Simulation summary

hexagonal ordered W$_{0.8}$Mo$_{0.2}$N (P$\bar{6}$m2, #187), -1.5% (11$\bar{2}$0) biaxial strain, out-of-plane dimension fixed by PBEsol => density of states N(E) averaged over approximately E$_{F}$ ± 0.2 eV 0.499 states/eV per atom, E(ε) − E(0) 14.68 meV per atom, average in-plane stress (σ$_{xx}$ + σ$_{yy}$)/2 (tensile > 0) -15.80 GPa
orthorhombic ordered MgSe$_{0.5}$Te$_{0.5}$ (Pmn2$_{1}$, #31), ordered Pm structure with 50% unlike-atom pairs by PBEsol (remark: doubtful: a label or description may not fit the structure that was computed) => calculated energy band gap 1.89 eV
calcite-type indium borate, under uniaxial strain of +1% in the [1$\bar{1}$00] direction by LDA => E(ε) − E(0) 0.730 meV per atom, tension-positive uniaxial stress 2.262 GPa
tetragonal ZnAg$_{2}$SiTe$_{4}$ (I$\bar{4}$, #82) by PBEsol => harmonic mean of the directional hole effective masses 0.156 m0
orthorhombic Mg$_{2}$BeSeTe$_{2}$ (Imm2, #44), biaxial ε$_{∥}$ = -1.2%, (010) plane by HSEsol => calculated direct band gap 2.272 eV, median ħω of optical transitions 6.055 eV
monoclinic NiPtHf$_{2}$Si$_{4}$ (Pm, #6), biaxial ε$_{∥}$ = +0.75%, (001) plane by PET-OMat-S (machine-learned potential) => average volume per atom 15.1 Å3/atom
monoclinic SnRhTe (P2$_{1}$/c, #14) by HSE06 => minimum first-shell distance around Rh 2.596 Å, maximum distance from Rh to its first-shell neighbors 2.688 Å
VBr3, sheet by HSE06 (remark: doubtful: the cells may be in different spin or electronic states, so their differences needn't come from the stated change) => maximum local spin moment 2.073 μ_B
triclinic ZnCu$_{2}$Br$_{2}$I$_{2}$ (P1, #1) by r2SCAN => calculated energy band gap 1.83 eV
orthorhombic ordered Cd$_{0.5}$Zn$_{0.5}$Se$_{0.25}$Te$_{0.75}$ (Pmm2, #25) by WC (remark: doubtful: it includes the strain energy of another functional's geometry) => formation energy from the elements -0.42 eV per atom
tetragonal SnCu$_{5}$Mg (P4/mmm, #123) by PBEsol (remark: without LO-TO splitting) => highest Γ-point phonon frequency 337 cm⁻¹
trigonal ordered Sn$_{0.25}$Ge$_{0.25}$Si$_{0.5}$O$_{2}$ (P3, #143) by rigid-ion Morse (force field) (remark: without LO-TO splitting) => highest Γ-point phonon frequency 1071 cm⁻¹
KZr3O6 (Cm) by SevenNet-l3i5 (machine-learned potential) => K$_{0}$ 139 GPa
tetragonal Pb$_{5}$CoGd (P4/mmm, #123) by PBEsol => average volume per atom 25.4 Å3/atom
orthorhombic FeCrH (Pmma, #51), biaxial ε$_{∥}$ = -0.75%, (100) plane by GAM => density of states N(E) averaged over approximately E$_{F}$ ± 0.2 eV 0.831 states/eV per atom, E(ε) − E(0) 1.950 meV per atom, average in-plane stress (σ$_{xx}$ + σ$_{yy}$)/2 (tensile > 0) -4.531 GPa
Mg3VRh4 (R-3m) by SevenNet-0 (machine-learned potential) => K$_{0}$ 165 GPa